[DFT-r2SCAN] InAl5P3Sb3 (P3m1): lattice constant a = 4.149 Å, lattice constant c = 20.58 Å, density = 3.831 g/cm³, mean distance to the nearest neighbour = 2.487 Å, shortest distance from In to its first shell of neighbours = 2.550 Å, longest distance from In to its first shell of neighbours = 2.707 Å
[rev-vdW-DF2+SOC] Re2Se3Te (P-6m2) (remark: doubtful): net magnetic moment = 0.02 μB/atom